Simulation summary

PBEsol run on Ru at the Σ13 (510)[001] STGB in fcc Cu, one solute atom per 0.98 nm² (remark: only its sign in r2SCAN was checked against measurements) finished: change in ideal work of separation per segregant atom, Rice-Wang thermodynamic model, segregant at its most favourable site on either fracture surface (negative if embrittling) = 0.15 eV
r2SCAN run on Ti substituting for Al at the Σ3 (112)[1-10] symmetric tilt grain boundary in CsCl-type RuAl, one solute atom per 0.87 nm² (remark: not checked against measurements; the host has moments that may be an artifact) finished: change in ideal work of separation per segregant atom, Rice-Wang thermodynamic model, segregant at its most favourable site on either fracture surface (negative if embrittling) = 0.05 eV, change in ideal work of separation per area, solute in its most stable free-surface site on either side = 0.01 J/m², surface segregation energy from a substitutional site in bulk RuAl, solute at its most stable site on either fracture surface (negative if bound) = -0.04 eV